First-principles data

Q: What does r²SCAN+U give for CrGaLiO₄ (C2/c)?
A: The calculated least direct gap is 0.75 eV.

Q: What does r2SCAN give for Ce4ThO10 (I4/m)?
A: The bulk over shear modulus is 2.41, the longitudinal sound speed is 6.22 km/s, the transverse sound speed is 3.21 km/s, the mean sound speed is 3.60 km/s, the Debye temperature is 448 K and the minimum lattice thermal conductivity is 1.2 W/(m K).